{"compound": "Si", "space_group": "Fd-3m", "system": "ordered alloy with C on 1 of 8 Si sites, neutral Si7C cell of symmetry P-43m, in tension along [111], other stresses relaxed", "method": "RPBE", "true tensile stress (at 1% tensile strain) [GPa]": 2.00, "true tensile stress (at 2.5% tensile strain) [GPa]": 4.89, "true tensile stress (at 5% tensile strain) [GPa]": 9.30, "true tensile stress (at 7.5% tensile strain) [GPa]": 13.0, "true tensile stress (at 10% tensile strain) [GPa]": 15.6, "true tensile stress (at 11.2% tensile strain) [GPa]": 16.1}
{"compound": "gas-phase reaction MoBr4 + SiH4 → MoHBr3 + SiH3Br", "method": "ωB97M(2)//PBE0-D3(BJ)", "remark": "not checked against measurements", "reaction enthalpy at 298 K [kJ/mol]": 44.5}
{"compound": "clean (100) surface of TiN", "system": "pivalic acid adsorbed, 1.16 nm² cell", "method": "r2SCAN+rVV10", "remark": "not checked against measurements", "molecular adsorption energy (negative if bound) [eV]": -1.33}
{"compound": "amorphous indium gallium zinc oxide with an atomic ratio of In:Ga:Zn = 2:1:3", "system": "O atom (bonded to 2 In and 1 Ga; 3.94 Å from the defect) at interstitial H (charge -1; as a hydroxyl; nearest metals Zn at 2.4 Å, Ga at 2.5 Å, In at 2.7 Å, In at 2.7 Å and In at 2.7 Å)", "method": "HSE06 on r2SCAN geometries", "remark": "such values missed their lab check; a learned potential made the glass; metals trap two of the electrons, and in HSE06 such forms are almost never as stable as charge +1; includes a lasting rearrangement of the glass", "quadrupole coupling C_Q of ¹⁷O [MHz]": 5.04}